Simulation summary

h-BN (P63/mmc), C on N's site next to O on N's site, at the measured lattice, charge +1, spin 1/2, about Cs symmetry, nucleus: N with 3 B at 1.43 to 1.46 Å, 2.53 Å from the atom with the most spin by hybrid DFT (HSE06) => principal ¹⁴N hyperfine value (smallest in size) -0.38 MHz, principal ¹⁴N hyperfine value (middle in size) -0.92 MHz, principal ¹⁴N hyperfine value (largest in size) 3.64 MHz, core-polarization part of the isotropic ¹⁴N hyperfine coupling -1.49 MHz